Computed values

C3Mo2Ta2 (space group C2/m, #12), isolated V solute atom by DFT-r2SCAN → solution energy of V on the Ta site -0.81 eV, solution energy of V on the Ta site at saturation 0.21 eV, volume change per V atom substituting for Ta -2.6 Å^3